Formula & Symmetry & Case & Theory & Remark & Result \\
\hline
trigonal Cd3SiS & P3m1 & - & LDA & - & density of states within about 0.2 eV of the Fermi level 0.391 states/eV per atom \\
monoclinic Ni3Sn2Bi2 & C2/m & biaxially strained by +4.5% in the (001) plane & LDA & doubtful: the cell's symmetry or starting geometry may have kept it from a lower structure & density of states within about 0.2 eV of the Fermi level 0.535 states/eV per atom \\
orthorhombic NbWO4 & Cmmm & sheared by +6.75% between the [001] and [100] axes & PBEsol & doubtful: the average over energy may be far from the value at the Fermi level itself, and can even change the other way & density of states within about 0.2 eV of the Fermi level 0.476 states/eV per atom \\
tetragonal RuNiSi2 & P4/mmm & - & PBE & - & density of states within about 0.2 eV of the Fermi level 0.370 states/eV per atom; mean Fermi velocity 4.586 10⁵ m/s; shear modulus (Hill average) 70.32 GPa; Young's modulus (Hill average) 190.3 GPa; elastic constant C11 319.5 GPa; elastic constant C12 158.8 GPa \\
trigonal WNbSe3Te & P3m1 & biaxially strained by +2% in the (0001) plane & LDA & - & density of states within about 0.2 eV of the Fermi level 0.514 states/eV per atom \\
hexagonal ZnSiN2 & P-6m2 & under 3 GPa & LDA & - & density of states within about 0.2 eV of the Fermi level 0.350 states/eV per atom; mean Fermi velocity 4.180 10⁵ m/s \\
monoclinic Te & C2/m & - & LAK & doubtful: the k-mesh, or the interpolation on it, may be too coarse & density of states within about 0.2 eV of the Fermi level 0.171 states/eV per atom \\
hexagonal Sc3NSe3 & P-62m & - & PBEsol & - & density of states within about 0.2 eV of the Fermi level 0.068 states/eV per atom \\
YNi2B2C & I4/mmm & -1% biaxial strain in the (001) plane & PBE & - & density of states within about 0.2 eV of the Fermi level 0.504 states/eV per atom; energy relative to the unstrained cell 2.021 meV/atom; mean in-plane stress, positive in tension -2.868 GPa \\
hexagonal BaVSe3 & - & spin-restricted & RPBE & - & density of states within about 0.2 eV of the Fermi level 0.968 states/eV per atom \\
Heusler AuCuZn2 & Fm-3m & uniaxial strain ∥ [111]: +1% & r2SCAN+D3(BJ) & - & density of states within about 0.2 eV of the Fermi level 0.234 states/eV per atom; mean Fermi velocity 14.16 10⁵ m/s \\
NbW2Mo & Pmmm & +3.38% shear strain between [100] and [001] & r2SCAN & - & density of states within about 0.2 eV of the Fermi level 0.397 states/eV per atom; mean Fermi velocity 7.856 10⁵ m/s; energy relative to the unstrained cell 5.379 meV/atom; shear stress 3.170 GPa \\